LDA run on Al5GaN6(10-10) slab (space group P31m), 4.7 Å film finished: electron affinity χ = 3.60 eV
PBE run on HfZrO4 (space group P21/m), (010) surface, 3.6 Å film finished: electron affinity χ = 2.52 eV
PBE0@PBE run on α-MoO3, two-dimensional crystal, 1 layer finished: electron affinity χ = 6.04 eV [experiment: MoO3 (Pnma): electron affinity = 6.4 eV]
BLYP run on PbCdSSe(11-20) slab (space group R3m), 4.2 Å film finished: electron affinity χ = 3.09 eV
r2SCAN+D3(BJ) run on InTeI (space group P21/c), two-dimensional crystal, 1 layer finished: electron affinity χ = 4.41 eV
PBEsol run on Ga2NP(11-20) slab (space group P3m1), 5.3 Å film finished: electron affinity χ = 4.40 eV
PBEsol run on chalcostibite CuSbS2(100) slab, 15.0 Å film finished: electron affinity χ = 4.88 eV [experiment: CuSbS2 (Pnma): electron affinity = 3.43 eV (XPS)]
r²SCAN run on ordered Sn0.5Ge0.5S2 (space group I41/a), two-dimensional crystal, 1 layer finished: electron affinity χ = 4.32 eV
HSE06@PBE run on anatase-type ZrO2(110) slab (space group I41/amd), 8.5 Å film finished: electron affinity χ = 1.95 eV [experiment: ZrO2 (phase not stated): electron affinity = 2.07 eV]
revPBE run on 3R-MoS2, two-dimensional crystal, 3 layers (remark: doubtful) finished: electron affinity χ = 4.29 eV [experiment: MoS2 (P63/mmc): electron affinity = 4 eV]
r²SCAN run on β-Ge3N4(0001) slab (space group P63/m), 7.8 Å film finished: electron affinity χ = 5.17 eV
PBE run on rutile-type SiO2(001) slab, 5.4 Å film finished: electron affinity χ = 3.75 eV [experiment: SiO2 (amorphous): electron affinity = 0.9 eV (298 K)]
PBEsol run on rock-salt PbSe(110) slab (space group Fm-3m), 13.1 Å film finished: electron affinity χ = 3.86 eV [experiment: PbSe (Fm-3m): electron affinity = 4.2 eV]
HSE06 run on Bi2TeSe2 (space group C2/m), two-dimensional crystal, 1 layer finished: electron affinity χ = 4.57 eV
HSEsol run on Ga2AlSb3(100) slab (space group Imm2), 4.4 Å film finished: electron affinity χ = 3.68 eV
LDA run on PtSSe, sheet (remark: doubtful) finished: electron affinity χ = 5.06 eV
rev-vdW-DF2 run on GeSb2Se4, tellurium on the selenium site (Te_{Se}) (site 4 of 4) in a sheet, 1 in 16 (remark: doubtful) finished: electron affinity χ = 4.78 eV
HSE06 run on GaAs(110) slab, 4.0 Å film finished: electron affinity χ = 3.38 eV [experiment: electron affinity = 4.07 eV (single crystal, (110) face, photoelectric threshold minus gap)]
HSE06@PBE run on zinc-blende CdSe (space group F-43m), (110) surface, 6.6 Å film finished: electron affinity χ = 3.96 eV [experiment: CdSe (P63mc): electron affinity = 4.95 eV (approximate value)]
revPBE+D3(BJ) run on HgSO4 (space group Pmn21), two-dimensional crystal, 2 layers finished: electron affinity χ = 5.14 eV
PBE+D3(BJ) run on WSSe (space group P-3m1), sheet, 4 layers finished: electron affinity χ = 3.59 eV
HSE06 run on 1T-HfSe2 (space group P-3m1), sheet, 4 layers finished: electron affinity χ = 4.90 eV
PBEsol run on ordered Ge0.5Si0.5O2(010) slab (space group Cmmm), 15.3 Å film finished: electron affinity χ = 5.54 eV
PBEsol run on InGaSTe(100) slab (space group Pmn21), 8.2 Å film finished: electron affinity χ = 4.94 eV